Computed values

| Formula | Symmetry | Functional | Result |
|---|---|---|---|
| indium bismuthide | No. 129 | r2SCAN+rVV10 | formation energy -0.03 eV/atom |
| Y(NH$_3$)$_5$(BH$_4$)$_3$ | No. 173 | r2SCAN+rVV10 | energy spacing of the two uppermost valence bands 0.00 eV |